DFT results

At the r2SCAN meta-GGA level, BaCu3Ga2 in C2/m shows a resistivity times mean free path along worst axis of 34.9 ×10⁻¹⁶ Ω m².
At the r2SCAN meta-GGA level, LaY2Ni in Cmcm shows a field gradient Vzz (Ni) of 6.09 ×10²¹ V/m², a field gradient's asymmetry (Ni) of 0.44, a quadrupole coupling size (Ni) of 23.9 MHz and a highest NQR line (Ni) of 12.3 MHz.
According to r2SCAN meta-GGA, Sr2AgAl3 in Cm has a unscreened plasma energy of free electrons of 3.51 eV, a least unscreened plasma energy over polarisations of 2.56 eV, a lowest plasmon of 11.70 eV, a sunlight absorbed by an opaque piece of 42 %, a daylight through a 10 nm film of 23 % and a width of hyperbolic range of 0.00 eV.
According to r2SCAN meta-GGA, A-site-ordered perovskite NdCu3Ru4O12 has a shear modulus of 91.5 GPa, a Young's modulus of 243 GPa, a Poisson ratio of 0.33, a density of 7.46 g/cm³, a hydrostatic bulk modulus of 237 GPa and a universal anisotropy index of 0.29.